K6AtCl5 (space group C2/m) by r²SCAN+rVV10 -> valence-band separation Ev1 − Ev2 0.00 eV
NaEuS2 (space group R-3m) by r²SCAN -> unscreened Drude plasma energy 1.45 eV, minimum principal-axis bare plasma energy ħω_p,min 0.75 eV, ħω of the lowest plasmon 14.66 eV, percentage of solar radiation absorbed by an opaque slab 83 %, visible light transmittance of a 10 nm film 85 %, spectral width of the hyperbolic regime 0.14 eV
ScAuZn11 (space group C2/m) by r²SCAN -> spectral width of the hyperbolic regime 0.00 eV, absorptive part ε2 of the interband dielectric function averaged from 800 to 2500 nm 45
Bi2InGaO6 (space group P21/c) by r²SCAN shifted to the HSE06 gap -> index of refraction for b-polarized light (589 nm) 2.45, refractive index n for 589 nm light polarised at 11° to the c axis 2.47, refractive index for 589 nm light polarised at an angle of 24° to the a-axis 2.49
HfRu2Al10 (space group Cmcm) by r²SCAN -> volume-specific absorption cross-section σ_abs/V of a small sphere in H₂O (400–700 nm) 10 μm²/μm³, volume-specific absorption cross-section σ_abs/V of a small sphere in H₂O (700–1350 nm) 4.0 μm²/μm³
NaCl-type YTe by r²SCAN+rVV10 -> real relative permittivity (n² − k²) at 633 nm -2.4, imaginary permittivity ε″ at 633 nm 3.0
Ti2RhIn (space group P4/mmm) by r²SCAN -> DOS(EF) 0.93 per eV per atom
NiRuSi2 (space group P21) by r²SCAN -> unscreened plasma frequency 1.01 eV, r.m.s. Fermi speed 2.16 ×10⁵ m/s, product of resistivity and mean free path 115 ×10⁻¹⁶ Ω m², minimum plasma frequency 0.66 eV, maximum Drude plasma frequency 1.48 eV, electrical resistivity times electron mean free path (ρ·λ) for transport along the best axis 61.1 ×10⁻¹⁶ Ω m²